Simulation summary

At the PET-OMat-S (machine-learned potential) level, Fe substituting for Ni in Ta2Rh5Ni [Pbam] (1 in 4) shows a substitution energy of 0.39 eV.
According to r²SCAN, an O atom occupying a N lattice site (ON) in rock salt zirconium mononitride [Fm-3m] (1 out of 27) has a substitution energy of -1.45 eV.
According to GGA-PBEsol, a C atom occupying a N lattice site (CN) (site 2 of 2) in TaWN [P31m] (1 out of 9) has a substitution energy of 0.71 eV.
According to r²SCAN, a Cr atom occupying a Mo lattice site (CrMo) (site 1 of 3) in Ta2Mo3C2N3 [P3m1] (1 out of 12) has a substitution energy of 0.76 eV.
According to PET-MAD-S 1.6 (machine-learned potential), Ru substituting for Si in chalcopyrite MgSiP2 [I-42d] (1 in 10) has a substitution energy of 1.72 eV.
At the r²SCAN level, a Cd atom occupying a Ga lattice site (CdGa) in Y5Ru2Ga [Fmmm] (1 out of 4) shows a substitution energy of 0.54 eV.
At the r2SCAN+SOC level, a Ti atom occupying a Zr lattice site (TiZr) (5-fold site) in Zr4N3 [P-1] (1 out of 16) (remark: doubtful: it includes the strain energy of another functional's geometry) shows a substitution energy of 0.36 eV.
According to r²SCAN, a Ge atom occupying a Nb lattice site (GeNb) in orthorhombic potassium niobium oxide (1 out of 8) has a substitution energy of 7.08 eV.
According to r²SCAN, a Co atom occupying a Fe lattice site (CoFe) in LiSr2Fe2N3 [C2/c] (1 out of 8) has a substitution energy of 0.42 eV.
According to GGA-PBEsol, an Ag atom occupying a Ni lattice site (AgNi) in ilmenite-type nickel(II) titanate (1 out of 8) (remark: not the ground state) has a substitution energy of 2.06 eV.
At the GGA-PBEsol level, Te substituting for P in a sheet of LiAlP2S6 (1 in 8) (remark: doubtful) shows a substitution energy of 3.03 eV.
At the GGA-PBEsol level, an In atom occupying a Hf lattice site (InHf) in cotunnite hafnia (1 out of 8) shows a substitution energy of 7.78 eV.
According to WC, Nb substituting for Pd in Pd2In3 [P-3m1] (1 in 12) (remark: doubtful: it includes the strain energy of another functional's geometry) has a substitution energy of 2.32 eV.
According to PET-MAD-S 1.6 (machine-learned potential), Rb substituting for Ba in BaSi2 [P4332] (1 in 8) has a substitution energy of 1.36 eV.
At the GGA-PBEsol level, a Nb atom occupying a Hf lattice site (NbHf) in HfNiCuIn [P-3m1] (1 out of 8) shows a substitution energy of 0.96 eV.
At the HSE level, an Al atom occupying a Ge lattice site (AlGe) in Na2BeGeSe4 [I-4] (1 out of 4) (remark: doubtful: it includes the strain energy of another functional's geometry) shows a substitution energy of -0.12 eV.
At the optB88-vdW level, a Ti atom occupying a Zr lattice site (TiZr) in ZrPd3Ge2 [Pmc21] (1 out of 4) (remark: doubtful: it includes the strain energy of another functional's geometry) shows a substitution energy of 0.61 eV.
According to LDA, a Sn atom occupying a Ge lattice site (SnGe) in CuInGeO4 [Cc] (1 out of 4) (remark: doubtful: it includes the strain energy of another functional's geometry) has a substitution energy of 0.80 eV.
At the PET-OMat-S (machine-learned potential) level, K substituting for Sr in orthorhombic SrSnO3 [Pnma] (1 in 8) shows a substitution energy of 4.14 eV.
At the SCAN+rVV10 level, Hf substituting for Sc in ScCo [Pm-3m] (1 in 16) (remark: doubtful: it includes the strain energy of another functional's geometry) shows a substitution energy of -0.57 eV.
According to r²SCAN, Bi substituting for Ge in Zn2GeO4 [I41/amd] (1 in 4) has a substitution energy of 3.19 eV.
According to r²SCAN, a W atom occupying a Nb lattice site (WNb) in Hf3NbMo2N6 [R3] (1 out of 4) has a substitution energy of 1.59 eV.
According to HSE, a Be substitutional (BeAl) in aluminum [I4/mmm] (1 out of 36) has a substitution energy of 0.71 eV.
At the vdW-DF level, an As atom occupying an O lattice site (AsO) (site 1 of 4) in Ba2ZnO3 [C2/c] (1 out of 12) shows a substitution energy of 5.11 eV.